DFT results

NbRuCoAl intermetallic [#216]; PET-OMat-S (machine-learned potential); shear modulus (Hill average) 74.55 GPa; Young's modulus (Hill average) 198.8 GPa; elastic constant C11 261.6 GPa; elastic constant C12 167.9 GPa; elastic constant C44 101.8 GPa; Poisson's ratio (Hill average) 0.334
Y₃GaSe₂ (yttrium gallium selenide) [#71]; PET-MAD-S 1.6 (machine-learned potential); shear modulus (Hill average) 48.97 GPa; Young's modulus (Hill average) 119.7 GPa; Poisson's ratio (Hill average) 0.222; longitudinal speed of sound in a polycrystal 5.004 km/s; transverse speed of sound in a polycrystal 2.990 km/s; elastic Debye temperature 337.0 K
Zr₂FeCo intermetallic [#123]; MACE-MPA-0 (machine-learned potential); shear modulus (Hill average) 45.88 GPa; Young's modulus (Hill average) 122.9 GPa; elastic constant C11 216.9 GPa; elastic constant C12 90.99 GPa; elastic constant C13 85.33 GPa; elastic constant C33 190.3 GPa
ST12 C; DFT (PBEsol); shear modulus (Hill average) 500.9 GPa; Young's modulus (Hill average) 1074 GPa; elastic constant C11 1206 GPa; elastic constant C12 52.24 GPa; elastic constant C13 90.53 GPa; vs measured: C (diamond, Fd-3m): shear modulus = 530 GPa, Young's modulus = 1141 GPa (indenter tip)
PdPt₂Ni₈ intermetallic [#12]; EAM (force field); shear modulus (Hill average) 64.97 GPa; Young's modulus (Hill average) 175.2 GPa; Poisson's ratio (Hill average) 0.348; longitudinal speed of sound in a polycrystal 4.739 km/s; transverse speed of sound in a polycrystal 2.288 km/s; elastic Debye temperature 336.8 K
ordered Mg₀.₂₅Zn₀.₇₅Po [#215]; PET-MAD-S 1.6+D3(BJ) (machine-learned potential); shear modulus (Hill average) 14.30 GPa; Young's modulus (Hill average) 38.31 GPa; elastic constant C11 52.05 GPa; elastic constant C12 33.53 GPa; elastic constant C44 19.15 GPa; Poisson's ratio (Hill average) 0.339
Ni₂AgAl₅ intermetallic [#3]; SevenNet-l3i5 (machine-learned potential); shear modulus (Hill average) 30.53 GPa; Young's modulus (Hill average) 84.58 GPa; Poisson's ratio (Hill average) 0.385; longitudinal speed of sound in a polycrystal 5.570 km/s; transverse speed of sound in a polycrystal 2.409 km/s; elastic Debye temperature 334.5 K
Sr₃Al₃Si₂SbO₁₄ [#150]; DFT (PBEsol); shear modulus (Hill average) 50.35 GPa; Young's modulus (Hill average) 130.9 GPa; elastic constant C11 157.8 GPa; elastic constant C12 74.52 GPa; elastic constant C13 79.45 GPa
NbV₄Co₅ intermetallic [#123]; PET-OMat-S (machine-learned potential); shear modulus (Hill average) 64.29 GPa; Young's modulus (Hill average) 174.6 GPa; elastic constant C11 311.3 GPa; elastic constant C12 115.9 GPa; elastic constant C13 175.2 GPa; elastic constant C33 296.0 GPa
NiCo₆Ag intermetallic [#123]; DFT (PBEsol); shear modulus (Hill average) 97.35 GPa; Young's modulus (Hill average) 253.6 GPa; elastic constant C11 290.1 GPa; elastic constant C12 181.6 GPa; elastic constant C13 171.2 GPa; elastic constant C33 296.3 GPa
ordered In₀.₄Al₀.₆P [#160]; GFN1-xTB (tight binding); shear modulus (Hill average) 30.37 GPa; Young's modulus (Hill average) 79.38 GPa; elastic constant C11 113.3 GPa; elastic constant C12 48.43 GPa; elastic constant C13 41.98 GPa; elastic constant C33 126.1 GPa
TaMoN (tantalum molybdenum nitride) [#129]; PET-OMat-S (machine-learned potential); shear modulus (Hill average) 158.0 GPa; Young's modulus (Hill average) 403.6 GPa; elastic constant C11 507.5 GPa; elastic constant C12 247.1 GPa; elastic constant C13 174.6 GPa; elastic constant C33 514.8 GPa
NiO₂ (nickel oxide) [#186]; DFT-LDA; shear modulus (Hill average) 55.08 GPa; Young's modulus (Hill average) 138.9 GPa; elastic constant C11 393.4 GPa; elastic constant C12 113.9 GPa; elastic constant C13 34.46 GPa
CoAg₂Sn₄ intermetallic [#12]; PET-OMat-S (machine-learned potential); shear modulus (Hill average) 30.16 GPa; Young's modulus (Hill average) 79.16 GPa; Poisson's ratio (Hill average) 0.312; longitudinal speed of sound in a polycrystal 3.670 km/s; transverse speed of sound in a polycrystal 1.918 km/s; elastic Debye temperature 229.1 K
Pt₄AgZn₃ intermetallic [#139]; SevenNet-l3i5 (machine-learned potential); shear modulus (Hill average) 42.19 GPa; Young's modulus (Hill average) 117.5 GPa; elastic constant C11 224.3 GPa; elastic constant C12 177.1 GPa; elastic constant C13 156.4 GPa; elastic constant C33 209.7 GPa
C₃H₉IPb [#11]; PET-OMAD-S+D3(BJ) (machine-learned potential); shear modulus (Hill average) 5.27 GPa; Young's modulus (Hill average) 12.92 GPa; Poisson's ratio (Hill average) 0.226